| compound | symmetry | method | remark | result |
|---|---|---|---|---|
| CdC10N2H8I2 | Cmmm | r²SCAN + SOC | - | undoped electrical conductivity over relaxation time along the a axis at 900 K 5.9e-06 ×10¹⁸ per Ω m s; intrinsic electrical conductivity in the b direction divided by the relaxation time at 900 K 1e-05 ×10¹⁸ per Ω m s; intrinsic σ/τ along c at 900 K 0.00055 ×10¹⁸ per Ω m s |
| Hg2SnSe4 | I-4 | r²SCAN + SOC | The undoped crystal's own electrons and holes change the coefficient by 10 μV/K or more up to 10¹⁸ per cm³ at 600 K and up to 10¹⁹ at 900 K, and the second set's often at heavier doping and lower temperature too. Those values, of which some even have their sign reversed, hang on the gap, and on giving electrons and holes the same relaxation time. r2SCAN usually makes a gap too narrow. HSE06 gives these bands a gap of 0.91 eV | 300 K conductivity-to-relaxation-time ratio (undoped) 6.6e-05 ×10¹⁸ per Ω m s; 600 K conductivity-to-relaxation-time ratio (undoped) 0.025 ×10¹⁸ per Ω m s; 900 K conductivity-to-relaxation-time ratio (undoped) 0.24 ×10¹⁸ per Ω m s |
| stannite Cu2MgSnS4 | - | r²SCAN + SOC | The undoped crystal's own electrons and holes change the coefficient by 10 μV/K or more up to 10¹⁸ per cm³ at 600 K and up to 10¹⁹ at 900 K, and the second set's often at heavier doping and lower temperature too. Those values, of which some even have their sign reversed, hang on the gap, and on giving electrons and holes the same relaxation time. r2SCAN usually makes a gap too narrow. HSE06 gives these bands a gap of 1.47 eV | 300 K conductivity-to-relaxation-time ratio (undoped) 1.4e-05 ×10¹⁸ per Ω m s; 600 K conductivity-to-relaxation-time ratio (undoped) 0.015 ×10¹⁸ per Ω m s; 900 K conductivity-to-relaxation-time ratio (undoped) 0.20 ×10¹⁸ per Ω m s |
| WP2 | Cmc21 | r²SCAN + SOC | The undoped crystal's own electrons and holes change the coefficient by 10 μV/K or more up to 10²¹ per cm³ at 300 K, up to 10²¹ at 600 K and up to 10²¹ at 900 K, and the second set's often at heavier doping and lower temperature too. Those values hang on the overlap, and on giving electrons and holes the same relaxation time. r2SCAN can close a real gap. HSE06 gives these bands no gap | undoped electrical conductivity over relaxation time along the a axis at 300 K 120 ×10¹⁸ per Ω m s; undoped electrical conductivity over relaxation time along the a axis at 600 K 120 ×10¹⁸ per Ω m s; undoped electrical conductivity over relaxation time along the a axis at 900 K 120 ×10¹⁸ per Ω m s; intrinsic electrical conductivity in the b direction divided by the relaxation time at 300 K 81 ×10¹⁸ per Ω m s; intrinsic electrical conductivity in the b direction divided by the relaxation time at 600 K 82 ×10¹⁸ per Ω m s; intrinsic electrical conductivity in the b direction divided by the relaxation time at 900 K 83 ×10¹⁸ per Ω m s |
| IrSbS | Pca21 | r²SCAN + SOC | The undoped crystal's own electrons and holes change the coefficient by 10 μV/K or more up to 10¹⁸ per cm³ at 900 K, and the second set's often at heavier doping and lower temperature too. Those values hang on the gap, and on giving electrons and holes the same relaxation time. r2SCAN usually makes a gap too narrow. HSE06 gives these bands a gap of 1.79 eV | undoped electrical conductivity over relaxation time along the a axis at 900 K 0.0038 ×10¹⁸ per Ω m s; intrinsic electrical conductivity in the b direction divided by the relaxation time at 900 K 0.0040 ×10¹⁸ per Ω m s; intrinsic σ/τ along c at 900 K 0.0038 ×10¹⁸ per Ω m s |
| SrCa2BN3 | P4/mmm | HSE06 + SOC | - | 600 K conductivity-to-relaxation-time ratio (undoped) 0.0011 ×10¹⁸ per Ω m s; 900 K conductivity-to-relaxation-time ratio (undoped) 0.033 ×10¹⁸ per Ω m s |
| Y3In3HfSe8 | R-3m | HSE06 + SOC | - | 300 K conductivity-to-relaxation-time ratio (undoped) 1.4e-05 ×10¹⁸ per Ω m s; 600 K conductivity-to-relaxation-time ratio (undoped) 0.013 ×10¹⁸ per Ω m s; 900 K conductivity-to-relaxation-time ratio (undoped) 0.15 ×10¹⁸ per Ω m s |
| BaPdAs2 | Cmcm | HSE06 + SOC | - | undoped electrical conductivity over relaxation time along the a axis at 300 K 290 ×10¹⁸ per Ω m s; undoped electrical conductivity over relaxation time along the a axis at 600 K 290 ×10¹⁸ per Ω m s; undoped electrical conductivity over relaxation time along the a axis at 900 K 290 ×10¹⁸ per Ω m s; intrinsic electrical conductivity in the b direction divided by the relaxation time at 300 K 81 ×10¹⁸ per Ω m s; intrinsic electrical conductivity in the b direction divided by the relaxation time at 600 K 80 ×10¹⁸ per Ω m s; intrinsic electrical conductivity in the b direction divided by the relaxation time at 900 K 79 ×10¹⁸ per Ω m s |